According to r2SCAN, ZrSrN₂ (P4/nmm, tetragonal) has a hole mass (in the ab plane) of 0.48 m_e and a hole mass (along c) of 4.8 m_e.

According to r²SCAN+rVV10, Ta₂Cs₃S₁₁ (P2₁/c, monoclinic) has a hole mass (along b) of 4.2 m_e, a hole mass (at 4° from c) of 11 m_e and a hole mass (at 4° from the normal to the bc plane) of 42 m_e.

At the r²SCAN+rVV10 level, ordered Rb₁.₅Na₀.₅S (Ibam, orthorhombic) shows a hole mass (along c) of 3.1 m_e, a hole mass (along a) of 4.8 m_e and a hole mass (along b) of 14 m_e.

At the r²SCAN+rVV10 level, ZrBaSeS₂ (P4/mmm, tetragonal) shows a hole mass (in the ab plane) of 0.62 m_e and a hole mass (along c) of 2.6 m_e.